We ran rVV10 on NbSn4S6Se4 (P3m1) ([11-20]–[1-100] shear strain: +2.4%) and found that its DOS within ~0.4 eV of E_F is 0.230 states/eV per atom, its E_strained − E_unstrained is 1.746 meV atom⁻¹ and its shear stress is 0.960 GPa.
We ran EV93 on CoNiAlSi2 (Cm) and found that its DOS within ~0.4 eV of E_F is 0.245 states/eV per atom.
When TiSn3S4Te4 (C2) is calculated with r2SCAN, the DOS within ~0.4 eV of E_F is 0.345 states/eV per atom.
We ran AM05 on Mo3GaC2 (P6_3/mmc) (fixed Cr3GaC2 cell) and found that its DOS within ~0.4 eV of E_F is 0.571 states/eV per atom.
We ran LDA on Co2Au10InSn3 (Cm) (spin-restricted) and found that its DOS within ~0.4 eV of E_F is 0.597 states/eV per atom.
When HfScRu (Pmmm) (+1.5% uniaxial strain parallel to [010]) is calculated with r2SCAN, the DOS within ~0.4 eV of E_F is 0.758 states/eV per atom, the E_strained − E_unstrained is 1.743 meV atom⁻¹ and the stress along the uniaxial loading direction (positive for tension) is 2.133 GPa.
When VSnS3Se (Ima2) (biaxial ε_∥ = -1%, (001) plane) is calculated with r2SCAN, the DOS within ~0.4 eV of E_F is 0.460 states/eV per atom, the degree of spin polarisation around E_F is 69.19 %, the largest local magnetic moment (spin contribution) is 1.235 μ_B, the E_strained − E_unstrained is 1.207 meV atom⁻¹ and the average in-plane stress (σ_xx + σ_yy)/2 (tensile > 0) is -0.793 GPa.
When GdScCu4 (P2_1/m) is calculated with PBEsol, the DOS within ~0.4 eV of E_F is 0.716 states/eV per atom, the degree of spin polarisation around E_F is -5.57 %, the maximum zone-centre vibrational frequency of the computational cell is 240.3 cm⁻¹, the largest local magnetic moment (spin contribution) is 7.024 μ_B and the total-energy difference E − E(ordered Pmna) is -0.525 meV atom⁻¹.
We ran vdW-DF on Hf2Nb3MoN6 (Amm2) (-3% biaxial strain in the (001) plane) and found that its DOS within ~0.4 eV of E_F is 0.362 states/eV per atom.
We ran PBEsol on TiVB2 (P2_1/c) and found that its DOS within ~0.4 eV of E_F is 0.428 states/eV per atom.
We ran HSE06 on RhSn4 (P3_121) (at p = 0.5 GPa) and found that its DOS within ~0.4 eV of E_F is 0.245 states/eV per atom.
When MgMnSn (P4/nmm) (in the ferromagnetic phase) is calculated with PBEsol, the DOS within ~0.4 eV of E_F is 0.647 states/eV per atom, the degree of spin polarisation around E_F is -22.57 % and the largest local magnetic moment (spin contribution) is 2.397 μ_B.
When InB7P6As2 (P3m1) (+1.6% equibiaxial strain in (0001), other strain components zero) is calculated with HSE06+D3(BJ), the DOS within ~0.4 eV of E_F is 0.073 states/eV per atom.
When Co2Pt2Ni3Al7 (P4/mmm) (fixed Ir2Pt2Ni3Al7 cell) is calculated with LDA, the DOS within ~0.4 eV of E_F is 0.480 states/eV per atom.
When Co2Pt5Pd3Si5 (R3m) is calculated with PBEsol, the DOS within ~0.4 eV of E_F is 0.661 states/eV per atom, the degree of spin polarisation around E_F is -15.75 % and the largest local magnetic moment (spin contribution) is 0.929 μ_B.
We ran PBEsol on Co2Cu2Ni (P-1) and found that its DOS within ~0.4 eV of E_F is 0.994 states/eV per atom, its degree of spin polarisation around E_F is -62.53 % and its largest local magnetic moment (spin contribution) is 1.659 μ_B.
When ZrTi3Se6Te2 (P3m1) is calculated with MS-PBEl, the DOS within ~0.4 eV of E_F is 0.335 states/eV per atom.
We ran rVV10 on Mo2Re2S5Te3 (P3m1) and found that its DOS within ~0.4 eV of E_F is 0.479 states/eV per atom.
When PbSnCuSe3 (P2_1/m) (fixed BaSnCuSe3 cell) is calculated with HSE06, the DOS within ~0.4 eV of E_F is 0.331 states/eV per atom.
When Au2GaTe3 (Cc) is calculated with N12, the DOS within ~0.4 eV of E_F is 0.403 states/eV per atom.
When HfSnPt2S8 (P2/m) (fixed TiSnPt2S8 cell) is calculated with rVV10, the DOS within ~0.4 eV of E_F is 0.188 states/eV per atom, the Voigt–Reuss–Hill shear modulus is 30.00 GPa, the VRH Young's modulus is 76.66 GPa and the Poisson's ratio (Hill) is 0.278.
When Ti3GaC2 MAX phase is calculated with PBEsol, the DOS within ~0.4 eV of E_F is 0.299 states/eV per atom.
We ran SOGGA on Na2Sn3GeTe6 (C2/m) (fixed Ag2Sn3GeTe6 cell) and found that its DOS within ~0.4 eV of E_F is 0.376 states/eV per atom.
When ordered Hf0.5Ti1.5Sn (P3m1) is calculated with rSCAN, the DOS within ~0.4 eV of E_F is 0.751 states/eV per atom.